First-principles data

Ba2Sr4Se3Te3 (#12) / HSE06 (remark: doubtful: it includes the strain energy of another functional's geometry) / energy of mixing from Ba2SeTe and Sr2SeTe in the R-3m structure: 12.30 meV/atom
BaSrI3Cl (#160) / r2SCAN / density: 4.175 g/cm³ / mean distance to the nearest neighbour: 3.273 Å / lattice constant a: 5.680 Å / lattice constant c: 27.38 Å / mean distance from Cl to its 4 nearest neighbours: 3.395 Å / mean distance from I to its 4 nearest neighbours: 3.484 Å
TaRh3 (#194), lattice fixed to that of WRh3 / r2SCAN / lowest optical phonon at the zone centre (negative if imaginary): 107.8 cm⁻¹
Pt2CoAl3 (#123), uniaxial strain ∥ [110]: -1.5% / PBEsol / density of states within about 0.2 eV of the Fermi level: 0.451 states/eV per atom / energy relative to the unstrained cell: 1.416 meV/atom / uniaxial stress, positive in tension: -2.701 GPa
Co3N (P6322), -0.75% biaxial strain in the (11-20) plane / PBEsol / volume: 9.2 Å³/atom
In4NSb3 (#156) / HSE06 / volume: 29.8 Å³/atom
SrRhO6I (#149) / DD-RSH-CAM / calculated smallest direct gap: 5.708 eV
K2NbRuO6 (#123) / HSE06 (remark: doubtful: it includes the strain energy of another functional's geometry) / formation energy: -1.86 eV/atom